Formula & Symmetry & System & Functional & Remark & Result \\
\hline
(111)-oriented TiN with O on every N site of the next growth layer and H attached to one of every three such O atoms & - & N atom (bonded to 2 H and 2 C) of intact adsorbed HNMe2, θ = 1.08 nm⁻² & r2SCAN+rVV10 & an idealized termination; at best metastable, as a reacted form is lower & smallest bond length d(N–H) 1.01 angstrom; d_max(N–H) 1.31 angstrom; interatomic distance between bonded N and C atoms 1.47 angstrom; vertical offset Δz from the highest non-H atom of the pre-adsorption surface 2.4 angstrom \\
CpAl(CH3CH(CH2)CH3)2 on Al/Sc-terminated Al3Sc(111) & - & - & rev-vdW-DF2 & - & adsorption-induced change in zero-point energy -0.04 eV; net atoms-in-molecules (AIM) charge of the adsorbate -0.61 e; change in work function due to adsorption of one adsorbate per 2.03 nm² -0.31 eV; harmonic ν_max of the adsorbate 3125 cm⁻¹ \\
N_O in low-density a-InGaZnO4 (4.75 g/cm³) & - & O site originally coordinated by two Ga (1.86, 1.89 Å) and one In (2.23 Å), Fermi level at the CBM, referenced to ½N2 and ½O2 & DD-PBE0 & a learned potential made the glass; not checked against measurements, and a related check on crystals missed; one site in one model; includes a lasting rearrangement of the glass & energy of formation for charge state +1 6.12 eV \\
amorphous gallium zinc oxide with an atomic Ga:Zn ratio of 5:1 & - & Ga atom (neighbours O at 1.86, 1.92, 1.92, 2.04 and 2.13 Å; nearest metal Zn at 3.02 Å; 4.85 Å from the defect) at an O vacancy (charge +1; the missing O was bonded to 3 Ga; nearest metals Ga at 1.6 Å, Ga at 2.7 Å, Ga at 2.8 Å, Ga at 3.1 Å and Ga at 3.4 Å) & HSE06 on r2SCAN geometries & a learned potential made the glass; this form is never the stable one in HSE06 & atomic s spin population ρs in the PAW sphere 0.003 electrons; p-orbital spin population in the atom's PAW sphere 0.002 electrons; net spin of d character in the atom's projector augmented-wave sphere 0.001 electrons \\
sapphire (alumina) & - & vacancy on the Al sublattice next to Si on the Al site, defect charge -1, electron spin 1/2, point symmetry ~C1 & PBEsol on HSE06 geometries & - & sum of Al atomic spin populations -0.01 electrons; sum of O atomic spin populations 1.01 electrons; sum of Si atomic spin populations 0.00 electrons \\
regular Al-O bond near the interface of amorphous Al2O3 on β-Ga2O3(-201) & - & 1.7 Å into the amorphous Al2O3 from interface 1, total charge 0, reaction: among the atoms of Al-O + H2, a step that breaks Al-O and forms Al-H & DFT-HSE06 & one path at one site in one model; an end point may not be fully relaxed; the path dips below its start; not checked against measurements & energy of the initial state with respect to the neutral site plus free H2 2.39 eV \\
amorphous gallium zinc oxide (2:1 Ga:Zn) with one O replaced by N & - & at an O site with original Ga–O bond lengths of 1.89, 1.93 and 1.96 Å, EF at the CBM, referenced to ½N2 and ½O2 & DFT-HSE06 & a learned potential made the glass; not checked against measurements, and a related check on crystals missed; a single hole may be bound too weakly; one site in one model & energy of formation for charge state 0 4.67 eV \\
the reaction OH* → H* + O* on Co/Si-terminated CoSi(100) precovered with 15.4 Si per nm² & - & 1.17 nm² cell & rev-vdW-DF2 & the barrier may be too high, as the path starts above the reactants' lowest state; the surface itself rearranges & transition-state O–H bond length for the bond being broken 1.23 angstrom; magnitude of the TS imaginary frequency with the slab atoms held fixed 1279 cm⁻¹; net QTAIM charge on the adsorbate in the transition state -1.25 e; ZPE difference between transition state and initial state -0.15 eV \\
H loss from CH3CH(CH3)OH* to give CH3CH(CH3)O* and H* on Si-terminated C49-TiSi2(021) (a axis shortest, b axis longest) & - & - & rev-vdW-DF2 & - & transition-state O–H bond length for the bond being broken 1.30 angstrom; magnitude of the TS imaginary frequency with the slab atoms held fixed 1384 cm⁻¹; net QTAIM charge on the adsorbate in the transition state -0.45 e; ZPE difference between transition state and initial state -0.18 eV \\
a-TiO2 (4.1 OH/nm²) & - & reaction O-[C5H13O2Si]* + MoO2Cl2 → O-MoOCl2(O[C5H13O2Si])* at a full inhibitor layer of trimethoxy(propyl)silane (bound by Si(nPr)(OMe)3 + H* → SiC5H13O2* + CH4O; 2.0 per nm²), slab cell with a surface area of 1.46 nm² & ωB97M-V//r2SCAN+rVV10 & not checked against measurements; one patch of a glass that a learned potential made & reaction energy with the products still adsorbed, referenced to the separated reactants -0.46 eV \\
loss of one Cl atom from adsorbed SiHCl3 to the surface, forming SiHCl2* and Cl*, on Si-terminated WSi2(112) in the tetragonal phase & - & - & rev-vdW-DF2 & this method missed its lab check & activation energy (Ea) relative to the adsorbed reactant state 0.53 eV; apparent activation barrier, referenced to the gas-phase reactant 0.13 eV \\
isolated neutral Sc–Kr atom pair & - & lowest state found, referenced to the free atoms & scalar-relativistic LDA & not checked against measurements & energy relative to the separated atoms at R = 3.25 Å -0.044 eV; energy relative to the separated atoms at R = 3.5 Å -0.059 eV \\
reaction in water of the OH⁻ anion with the silicon nitride model compound Si(NHSiH3)(OH)2-NHSiH3 to break the Si–N bond & - & 3 extra explicit H2O, [etchant] = 1 M, associative pathway & ωB97M-V/SMD//B3LYP-D4 & this method missed its lab check; ωB97M-V's Si-N barriers are far below those from measured etch rates & gas-phase ΔEel part of the activation Gibbs energy at 25 °C 22.3 kJ mol⁻¹; implicit-solvent correction to the activation free energy at 25 °C 27.7 kJ mol⁻¹; ZPE contribution to ΔG‡ at 25 °C 3.4 kJ mol⁻¹; thermal enthalpy contribution to ΔG‡ at 25 °C -6.8 kJ mol⁻¹; entropy term (-TΔS) of the free energy barrier at 25 °C 17.0 kJ mol⁻¹ \\
porous OSG (SiCOH) network of composition Si27C18O45H54 with three Si atoms for every two methyl groups & - & reaction Si-CH3 + HF → Si-F + CH4 of one molecule with one Si-CH3 bond, at one 1.84 Å bond picked for a low transition state, with the attacked Si bonded to O at 1.62, O at 1.62, O at 1.63 and C at 1.84 Å, and the leaving C to H at 1.09, H at 1.10, H at 1.10 and Si at 1.84 Å at angles of 110°, 111° and 111° to the bond & PBE0-D3(BJ) on r2SCAN+rVV10 geometries & not checked against measurements; the glass is a bond-switching model & pre-reaction complex (PRC) formation energy from the free gas molecule and the empty glass host -0.39 eV \\
ZnTe (zinc telluride) & F-43m, no. 216 & Cr interstitial defect & DD-RSH-CAM & a lower state may be missing; spin-orbit coupling matters here, and is left out; less sure for a partly filled d or f shell; this method missed its lab check & charge-state transition level (2+/+) referenced to the VBM 0.47 eV; charge-state transition level (2+/+) under the CBM 2.33 eV \\
bare (100)-oriented Si surface reconstructed into a p(2×2) pattern of tilted dimers & - & reaction B2H6 → B2H5* + H*, slab cell with a surface area of 1.18 nm² & optB88-vdW//r2SCAN+rVV10 & r2SCAN+rVV10 missed its lab check on barriers; a lower path may exist; other bonds change too & transition-state energy relative to the adsorbed state 0.07 eV; energy of the transition state with respect to the separated reactants -0.37 eV; greatest barrier out of a local minimum on the reaction path 0.50 eV \\